DFT results

Formula	Symmetry	Theory	Remark	Result
La2Ag4ZnGa3	P-4m2	r²SCAN	-	elastic constant (C11) 119 GPa; elastic constant (C12) 49.4 GPa; elastic constant (C13) 75.3 GPa; elastic constant (C33) 98.4 GPa; elastic constant (C44) 29.7 GPa; elastic constant (C66) 16.3 GPa
CaZn2Al	Cmcm	r²SCAN	-	elastic constant (C11) 119 GPa; elastic constant (C12) 30.9 GPa; elastic constant (C13) 46.4 GPa; elastic constant (C22) 113 GPa; elastic constant (C23) 30.2 GPa; elastic constant (C33) 98.4 GPa
titanite-type NaTiO(PO4)	-	r²SCAN	-	elastic constant (C11) 132 GPa; elastic constant (C12) 64.2 GPa; elastic constant (C13) 52.0 GPa; elastic constant (C22) 257 GPa; elastic constant (C23) 67.5 GPa; elastic constant (C33) 173 GPa
Y8Zn2Ga	C2/m	r²SCAN	-	elastic constant (C46) -1.8 GPa
TlScP2S6	Fdd2	r2SCAN+rVV10	elastically unstable	elastic constant (C11) 14.9 GPa; elastic constant (C12) 12.0 GPa; elastic constant (C13) 20.3 GPa; elastic constant (C22) 21.8 GPa; elastic constant (C23) 14.5 GPa; elastic constant (C33) 58.4 GPa
YAu4Sn2	R-3m	r²SCAN	elastically unstable	elastic constant (C11) 123 GPa; elastic constant (C12) 90.0 GPa; elastic constant (C13) 73.5 GPa; elastic constant (C33) 85.2 GPa; elastic constant (C44) -1.1 GPa; elastic constant (C14) -0.4 GPa
Sr3PdIn3Ge2	P-62m	r²SCAN	-	elastic constant (C11) 85.8 GPa; elastic constant (C12) 27.2 GPa; elastic constant (C13) 36.3 GPa; elastic constant (C33) 93.6 GPa; elastic constant (C44) 45.4 GPa
Ca2TiWO6	P-1	r2SCAN+U	-	elastic constant (C11) 290 GPa; elastic constant (C12) 132 GPa; elastic constant (C13) 134 GPa; elastic constant (C22) 294 GPa; elastic constant (C23) 130 GPa; elastic constant (C33) 324 GPa